Calculated properties

We ran optB88-vdW//rev-vdW-DF2 on the bond-breaking step that turns adsorbed CH3I into adsorbed CH3 plus iodine adatom on N/Ti-terminated TiN(100) (remark: not checked against measurements) and found that its reaction energy E_rxn, non-interacting separate adsorbates is -1.46 eV.
We ran r2SCAN on the Σ17 (410)[001] symmetric tilt grain boundary in rock-salt HfN and found that its nearest-neighbour Hf–Hf spacing (minimum) is 2.95 Å, its nearest-neighbour Hf–N spacing (minimum) is 2.13 Å and its nearest-neighbour N–N spacing (minimum) is 2.87 Å.
When the reaction Ru(chd)(CO)3 → Ru(chd)(CO)2* + CO (Ru(chd)(CO)3 = tricarbonyl(1,3-cyclohexadiene)ruthenium) on non-crystalline SiO2 with 4.1 surface OH groups per square nanometer (1.45 nm² surface unit cell) is calculated with r2SCAN+rVV10 (remark: this method missed its lab check on barriers; a lower path may exist; one patch of a glass that a learned potential made; the slab has a lower form), the reaction barrier from the adsorbed state is 1.84 eV and the ΔETS (vs. separated reactants) is 0.87 eV.
We ran r2SCAN+rVV10 on Y-doped monoclinic ZrO2 (P21/c) with Y on 6.25% of cation sites and charge-compensating vacancies on 1.56% of O sites (+2% biaxial strain relative to the polar phase's (001) plane, lowest-energy orientation for this phase, one Zr30Y2O63 SQS cell) (remark: not checked against measurements) and found that its mean static dielectric constant at fixed strain is 19.2, its static relative permittivity perpendicular to the film, strain fixed, long and twofold axes in-plane is 21.5, its one third of the trace of the optical dielectric tensor is 4.76, its lowest principal low-frequency permittivity at constant strain, electronic plus ionic is 16.6, its intermediate principal static dielectric constant at constant strain is 19.6 and its largest eigenvalue of the static dielectric tensor at fixed strain is 21.5.
We ran PBEsol ΔSCF on r2SCAN+rVV10 geometries on a Zr atom (bonded to 4 Cl, and to 3 N of the surface) of intact adsorbed ZrCl4 on (0001) face of AlN with three quarters of its outermost aluminum atoms bound to NH2 and the remainder to NH3 (adsorption density 1.00 nm⁻²) (remark: not checked against measurements; the slab has an unscreened polarization field; less sure for a transition metal in a compound) and found that its XPS chemical shift of Zr 3d5/2 vs. Zr bonded to 4 Cl in ZrCl4(g) is -3.88 eV.
We ran scalar-relativistic PBE0 on the Ar–Ga pair (neutral atoms, isolated) (lowest state found, referenced to the free atoms) (remark: not checked against measurements) and found that its interaction potential at an internuclear distance of 0.5 Å is 1084.2 eV, its interaction potential at an internuclear distance of 0.6 Å is 585.6 eV, its interaction potential at an internuclear distance of 0.7 Å is 335.9 eV, its interaction potential at an internuclear distance of 0.8 Å is 207.6 eV, its interaction potential at an internuclear distance of 0.9 Å is 135.6 eV and its interaction potential at an internuclear distance of 1 Å is 91.12 eV.
When Br atom loss from gaseous PtOBr to form PtO is calculated with r2SCAN-D4//ωB97X-D3(BJ) (remark: not checked against measurements; a ground state's spin is unsure), the bond dissociation energy D_0 is 3.04 eV.
When the gas-phase dissociative electron attachment e⁻ + SiF3(OMe) → SiF2(OMe) + F⁻ is calculated with ωB97M-V//ωB97X-D3(BJ) (remark: not checked against measurements), the 0 K thermochemical threshold energy is 3.71 eV.
When a Pd substitutional in diamond cubic silicon [Fd-3m] (charge -1, spin 1/2, about C1 symmetry, nucleus: Si with 3 Si at 2.34 to 2.37 Å and 1 Pd at 2.35 Å, 2.35 Å from the atom with the most spin) is calculated with HSE06 (remark: not the lowest state that a search found; the ground state is unsure; rough, as it's sensitive to the k-mesh; the isotropic part lacks core polarization), the ²⁹Si isotropic hyperfine coupling constant is -148 MHz and the b(²⁹Si) (A∥ = a + 2b) is -20.0 MHz.
When the removal of one surface atom as H2O(g) on clean (100) surface of MgO following HF adsorption to a coverage of 2.8 molecules/nm² (surface unit cell of 1.41 nm²) is calculated with RPBE//r2SCAN+rVV10 (remark: not checked against measurements; a rebuilt layer, which a real surface needn't reach; an upper bound), the ΔE_removal at the most favorable site found, with any ligands drawn from the surface is 1.29 eV.
We ran r2SCAN on r2SCAN+rVV10 geometries on a C atom (in C2H5Zn; bonded to 2 H, C and Zn) of reacted ZnEt2 (split into C2H5Zn (on Al) and C2H5 (on Al)) on bare (111)-oriented aluminum surface (adsorption density 0.91 nm⁻²) (remark: other products may be lower) and found that its Bader atomic charge q(C) in the electronic ground state is -0.30 e, its Bader charge on C in the core-hole state, including the charge of the hole is -1.12 e and its adsorbate Bader electron gain in the core-hole state (overstates charge transfer) is 0.79.
We ran transition-state theory on rev-vdW-DF2//r2SCAN+rVV10 on (dimethylamino)trimethylsilane adsorbed on hydroxylated w-ZnO(0001) with 5.6 bridging OH nm⁻² (1.08 nm² periodic slab, gas held at 10 Pa) (remark: not checked against measurements; includes a rearrangement of the surface; the polar slab has an unscreened field) and found that its log10 of the fractional coverage of physisorbed or chemisorbed intact molecules in equilibrium with the gas at 250 °C, not counting reactions is -9.8.